DFT results

Ir3RuLa2Sb4 in P-4m2 by r2SCAN meta-GGA => unsigned quadrupole coupling constant (QCC) of Ru 84.5 MHz, highest pure quadrupole resonance frequency of ruthenium 25.3 MHz
niobium gallium carbide MAX phase in P63/mmc by r2SCAN meta-GGA => unsigned quadrupole coupling constant (QCC) of Ga 56.4 MHz, highest pure quadrupole resonance frequency of gallium 28.2 MHz, EFG tensor eigenvalue Vzz for C 0.09 ×10²¹ V/m², ηQ(C) 0.00
IrZnSr2O6 in I4/m by r2SCAN meta-GGA => unsigned quadrupole coupling constant (QCC) of Zn 4.71 MHz, highest pure quadrupole resonance frequency of zinc 1.41 MHz
Au2BaS2 in I41/amd by r2SCAN+rVV10 => unsigned quadrupole coupling constant (QCC) of S 15.5 MHz, highest pure quadrupole resonance frequency of sulfur 7.76 MHz